r²SCAN predicts that a dilute Cu impurity in CoMnN2 (space group #122) has an E_sol(Cu) of 0.79 eV, an enthalpy of dissolution per Cu atom at saturation of 0.79 eV, a ΔV per Cu atom of 0.6 Å^3 and a solution enthalpy difference (at saturation minus from the element) of 0.00 eV.
r²SCAN gives a dilute Cu solute in Hf2Ta3C5 (space group C2/m) an E_sol(Cu) of 2.92 eV, an enthalpy of dissolution per Cu atom at saturation of 2.92 eV, a ΔV per Cu atom of 8.8 Å^3 and a solution enthalpy difference (at saturation minus from the element) of 0.00 eV.
r²SCAN predicts that a dilute Cu solute in Ti3VC3N (space group Pm-3m) has an E_sol(Cu) of 2.92 eV, an enthalpy of dissolution per Cu atom at saturation of 2.92 eV, a ΔV per Cu atom of 8.8 Å^3 and a solution enthalpy difference (at saturation minus from the element) of 0.00 eV.
r²SCAN gives a dilute Cu solute in ScIr7 (space group Fm-3m) an E_sol(Cu) of 0.22 eV, an enthalpy of dissolution per Cu atom at saturation of 0.22 eV, a ΔV per Cu atom of -4.4 Å^3 and a solution enthalpy difference (at saturation minus from the element) of 0.00 eV.
r²SCAN predicts that a dilute Cu impurity in alpha-tungsten hemicarbide (space group #164) has an E_sol(Cu) of 1.02 eV, an enthalpy of dissolution per Cu atom at saturation of 1.02 eV, a ΔV per Cu atom of -1.1 Å^3 and a solution enthalpy difference (at saturation minus from the element) of 0.00 eV.
r²SCAN predicts that a dilute Cu solute in FeCo2Si3 (space group P212121) has an E_sol(Cu) of 0.52 eV, an enthalpy of dissolution per Cu atom at saturation of 0.56 eV, a ΔV per Cu atom of 1.7 Å^3 and a solution enthalpy difference (at saturation minus from the element) of 0.04 eV.
r²SCAN gives a dilute Cu impurity in HfCo2B2 (space group #139) an E_sol(Cu) of 0.96 eV, an enthalpy of dissolution per Cu atom at saturation of 0.96 eV, a ΔV per Cu atom of 1.1 Å^3 and a solution enthalpy difference (at saturation minus from the element) of 0.00 eV.
r²SCAN predicts that a dilute Cu impurity in Ti2TaW2C5 (space group #194) has an E_sol(Cu) of 2.95 eV, an enthalpy of dissolution per Cu atom at saturation of 2.95 eV, a ΔV per Cu atom of -1.6 Å^3 and a solution enthalpy difference (at saturation minus from the element) of 0.00 eV.
r²SCAN predicts that a dilute Cu impurity in Ti4C3N (space group #139) has an E_sol(Cu) of 2.58 eV, an enthalpy of dissolution per Cu atom at saturation of 2.58 eV, a ΔV per Cu atom of 8.8 Å^3 and a solution enthalpy difference (at saturation minus from the element) of 0.00 eV.
GGA-PBEsol gives a dilute Cu impurity in delta′-dititanium nitride an E_sol(Cu) of 2.87 eV, an enthalpy of dissolution per Cu atom at saturation of 2.96 eV, a ΔV per Cu atom of -1.8 Å^3 and a solution enthalpy difference (at saturation minus from the element) of 0.09 eV.
r²SCAN gives a dilute Cu solute in Hf3N2 (space group Immm) an E_sol(Cu) of 2.44 eV, an enthalpy of dissolution per Cu atom at saturation of 2.94 eV, a ΔV per Cu atom of 13.4 Å^3 and a solution enthalpy difference (at saturation minus from the element) of 0.50 eV.
r²SCAN gives a dilute Cu impurity in HfZr2WC4 (space group #194) an E_sol(Cu) of 2.75 eV, an enthalpy of dissolution per Cu atom at saturation of 2.75 eV, a ΔV per Cu atom of 10.6 Å^3 and a solution enthalpy difference (at saturation minus from the element) of 0.00 eV.